First-principles data

butanal adsorbed on hydroxylated monoclinic HfO2(-111), with 2.3 terminal OH and 2.3 bridging OH per nm², molecularly adsorbed at 0.76 per nm² by r2SCAN+rVV10 (remark: a bond of the surface opens) => shortest O_ads–Hf_surf bond distance 2.02 Å, shortest C_ads–O_surf bond distance 1.46 Å, largest C-O bond length change upon adsorption 0.163 Å, largest change in d(C–C) from the free to the adsorbed molecule 0.021 Å, largest C-H bond length change upon adsorption -0.014 Å